DFT results

With hybrid DFT (HSE06), we obtain for the vacancy–H complex (V$_{C}$–H$_{i}$) in 3C-silicon carbide (3C polytype, charge 0, spin 1/2, about C2v symmetry, nucleus: C with 4 Si at 1.89 Å, 1.89 Å from the atom with the most spin, mean of 2 alike) an isotropic ¹³C hyperfine coupling constant of 26.5 MHz, an anisotropic ¹³C HFC A$_{aniso}$ (A∥ = A$_{iso}$ + 2A_aniso) of 4.61 MHz, an atomic spin population (Voronoi partitioning) of 0.051 electrons, a s-orbital spin population in the atom's PAW sphere of 0.004 electrons and a p-projected spin magnetization within the atom's PAW sphere of 0.022 electrons.